Simulation summary

PoSbBr (P3m1)
functional: rVV10
remark: without LO-TO splitting
ω<sub>max</sub>(Γ): 159 1/cm

intermetallic MoIr<sub>2</sub>Rh (Cmcm), manganese incorporated on the rhodium sublattice (Mn<sub>Rh</sub>), 1 in 8
functional: hybrid DFT (HSE06)
substitutional energy: 1.8 eV